Calculated properties

## HZO (space group P-1), arsenic dopant on an oxygen site, ordered alloy, Wyckoff position 2i with 1 Hf, 2 Zr and 1 O neighbors at an average distance of 2.20 Å
DD-RSH-CAM results
remark: a further charge may be stable; this method missed its lab check
maximum stable charge state: 5 e
q_min (lowest stable charge state): -1 e

## BN (space group F-43m), As on B's site
DFT-HSE06 results
remark: a further charge may be stable
maximum stable charge state: 2 e
q_min (lowest stable charge state): 0.00 e